Computed values

Compound  Case  Functional  Result
gas-phase reaction Ru(C2H5)Cp(CO)2 + SiH(OSiH3)3 → Ru(Si(OSiH3)3)Cp(CO)2 + C2H6  second reactant: a molecular model of a hydride; surface modeled: silica  ωB97X-D3(BJ)  singlet TS entropy relative to isolated reactants (T = 298 K, p = 1 bar) -185.5 J/(mol K); ΔZPVE from the separated reactants to the singlet TS -6.3 kJ/mol
gas-phase reaction CH3C(O)OH + Si(CH3)(OSiH3)3 → CH4 + Si(OSiH3)3(OC(O)(CH3))  second reactant: a molecular model of a methyl; surface modeled: a low-k organosilicate  ωB97X-D3(BJ)  singlet TS entropy relative to isolated reactants (T = 298 K, p = 1 bar) -210.1 J/(mol K); ΔZPVE from the separated reactants to the singlet TS -2.9 kJ/mol
gas-phase oxidative addition Pt(CH3)2(cod) + SiH2Cl2 → PtH(SiHCl2)(CH3)2(cod)  cod: 1,5-cyclooctadiene  ωB97X-D3(BJ)  singlet TS entropy relative to isolated reactants (T = 298 K, p = 1 bar) -191.4 J/(mol K); ΔZPVE from the separated reactants to the singlet TS 6.4 kJ/mol
gas-phase reaction WCl5 + C6H5OH → W(OC6H5)Cl4 + HCl  second reactant: a molecular model of a phenolic hydroxyl; surface modeled: an oxidised carbon mask, or a resist  ωB97X-D3(BJ)  entropy change from separated reactants to the transition state on the doublet potential energy surface at 298 K and 1 bar -178.1 J/(mol K); ZPE correction to the doublet barrier height measured from the isolated reactants -10.9 kJ/mol